Formula	Space group	Case	Theory	Lowest q = 0 optical phonon frequency ν_opt (minus sign if imaginary) [cm⁻¹]
SnTiS4	P-3m1, No. 164	(0001) biaxial strain, ε = -1.6%	SevenNet-0+D3(BJ) (machine-learned potential)	33.99